r2SCAN run on orthorhombic Ag2In3Ga9 (Immm) finished: number of electrons in occupied 4s states per Ga atom = 1.2, occupied Ga 4s band center relative to the Fermi level = -5.94 eV, number of electrons in occupied 4p states per Ga atom = 2.0, occupied Ga 4p band center relative to the Fermi level = -3.83 eV
r2SCAN+U run on TlSrUCl6 (P-31c) finished: on-site magnetic moment m_U = 2.72 μ_B
r2SCAN run on tetragonal Ta2WZn (P4/mmm) finished: ε1 at 633 nm = 3.3, imaginary part of the dielectric function at 633 nm = 32
r2SCAN+rVV10 run on monoclinic LaSiTe3 (P2_1/c) finished: mean Bader basin volume V_Bader of La = 23.9 Å³, mean Bader basin volume V_Bader of Si = 15.4 Å³, mean Bader basin volume V_Bader of Te = 40.4 Å³
r2SCAN run on orthorhombic CaMgPtIn (Cmc2_1) finished: minimum magnesium–platinum bond distance d_min = 2.73 Å, minimum platinum–indium bond distance d_min = 2.80 Å, minimum calcium–platinum bond distance d_min = 2.96 Å
r2SCAN run on cubic GdPd3 (Pm-3m) finished: wavelength at the reflectance minimum = 660 nm, reflectivity at the dip = 39 %
r2SCAN run on tetragonal Ta3Nb4Ru (P4/mmm) finished: Drude plasma frequency = 6.29 eV, Fermi velocity vF (rms) = 5.35 ×10⁵ m/s, bulk resistivity × electron mean free path = 7.13 ×10⁻¹⁶ Ω m², lowest Drude plasma frequency = 4.21 eV, largest principal value of ωp = 7.11 eV, figure of merit ρλ along the optimal transport axis = 5.54 ×10⁻¹⁶ Ω m²
r2SCAN run on Ce6Mg23Si (Fm-3m) finished: minimum cerium–silicon bond distance d_min = 2.97 Å, nearest-neighbour spacing d(Mg–Mg) = 2.98 Å
r2SCAN run on trigonal Sr3Cu2FeO9 (P-3m1) finished: ρλ along the worst axis = 147 ×10⁻¹⁶ Ω m²
r2SCAN+U run on trigonal NaLiUBr6 (P-31c) finished: E_above_hull = 4 meV atom⁻¹, density ρ = 4.40 g/cm³
r2SCAN+rVV10 run on rhombohedral BN finished: magnitude of CQ(N) = 0.108 MHz, highest pure quadrupole resonance frequency of nitrogen = 0.081 MHz
HSE06 run on TlBa2Cu2CmO7 (Pmm2) finished: calculated band gap = 2.2 eV